Computed values

Within DD-PBE0 on HSE06 geometries, W on C's site in C [Fd-3m] (charge +1, spin 1/2, about D2d symmetry, nucleus: C with 4 C at 1.53 to 1.56 Å, 2.97 Å from the atom with the most spin, mean of 4 alike) is found to have an isotropic HFCC for ¹³C of -1.51 MHz, a dipolar ¹³C hyperfine coupling constant T (A∥ = a_iso + 2T) of 0.55 MHz and a local spin population from Voronoi analysis of -0.001 electrons.
Vanadium incorporated on the silicon sublattice next to fluorine incorporated on the carbon sublattice in 4H-SiC (4H polytype, charge +3, spin 1/2, on the quasi-cubic site of C and the quasi-cubic site of Si, about C1 symmetry, nucleus: C with 3 Si at 1.86 to 1.89 Å and 1 V at 1.91 Å, 1.91 Å from the atom with the most spin) was studied in PBEsol on HSE06 geometries, where its isotropic HFCC for ¹³C equals -10.7 MHz, its dipolar ¹³C hyperfine coupling constant T (A∥ = a_iso + 2T) equals 1.13 MHz and its local spin population from Voronoi analysis equals -0.004 electrons.